| compound | system | method | remark | result |
|---|---|---|---|---|
| Ru(0001) with one hcp-bound O atom per four top-layer Ru atoms (2×2 periodicity) | C atom (bonded to 2 H, C and S) of intact adsorbed EtSH, θ = 0.99 nm⁻² | r2SCAN ΔSCF on r2SCAN+rVV10 geometries | its lab check passed, but had no case like this | core-level C 1s binding energy (from the Fermi level, calibrated to one measured line) 284.90 eV |
| α-cristobalite SiO2(101) surface with 4.9 single silanol groups per nm² | C atom (in C16H42N4Zr; bonded to 3 H and C; one of 8 alike) of reacted Zr(NEt2)4 (turned into C16H42N4Zr (with H2 from the slab, on O)), θ = 0.61 nm⁻² | HSE06 ΔSCF on r2SCAN+rVV10 geometries | its lab check passed, but had no case like this; other products may be lower | core-level C 1s binding energy (from the vacuum level of the adsorbate-free surface, calibrated to one measured line) 290.73 eV |
| hydroxylated (-111) surface of monoclinic HfO2 with 2.3 terminal and 2.3 bridging OH groups per nm² | C atom (bonded to H, 2 C and Hf; one of 8 alike) of intact adsorbed Hf(MeCp)2Me(OMe), θ = 0.76 nm⁻² | HSE06 ΔSCF on r2SCAN+rVV10 geometries | its lab check passed, but had no case like this | core-level C 1s binding energy (from the vacuum level of the adsorbate-free surface, calibrated to one measured line) 289.64 eV |